DFT results

crystal	case	functional	remark	mean ICOHP per intact O–Hf back bond in the modified surface, surface O carrying 1 added H [eV]
HCl/a-HfO₂ (coverage 10.0 nm⁻², clean starting surface)	1.20 nm² supercell	r²SCAN+rVV10	a rebuilt layer, which a real surface needn't reach; from a provisional projection; one patch of a glass that a learned potential made	-4.36